bimolecular gas-phase addition step N₂H₄ + MoOCl₃ → Mo(NH₂NH)(OH)Cl₃; PW6B95-D3(BJ)//ωB97X-D3(BJ) (remark: not checked against measurements); ΔH_rxn at 298 K: -49.9 kJ mol⁻¹
protolytic elimination of HF from NbH₂F₃ + H₂ to form NbH₃F₂ in the gas phase; CCSD(T)//ωB97X-D3(BJ) (remark: the same calculation in ωB97M-V missed its lab check on transition metals' reaction enthalpies); ΔH_rxn at 298 K: 104.3 kJ mol⁻¹